Formula, System, Method, Remark, Transition level above valence band of In0.5Ga0.5As (+1/-1) [eV], Transition level below conduction band of In0.5Ga0.5As (+1/-1) [eV], Transition level above valence band of amorphous Al2O3 (+1/-1) [eV], Transition level below conduction band of amorphous Al2O3 (+1/-1) [eV]
Ga vacancy near the Al2O3/As-terminated In0.5Ga0.5As(001) interface, "IF 1, upper As-terminated (001) In0.5Ga0.5As face against Al2O3, depth 2.4 Å in In0.5Ga0.5As, NN: 4 As", HSE, one site in one model; the defect moves or rebonds away from this site; includes a wider rearrangement of the stack; not converged with the cell's size; this method missed its lab check, 0.04, 0.48, 4.11, 1.33